Formula & System & Method & Remark & Energy of the segregated solute minus that of the solute on a substitutional site in bulk Ru [eV] \\
\hline
Cu at the (10-11)[1-210] symmetric tilt grain boundary in hcp Ru & substituting for Ru 2.3 Å from the boundary plane, one solute atom per 0.66 nm² & r2SCAN & this method missed its lab check & -0.19 \\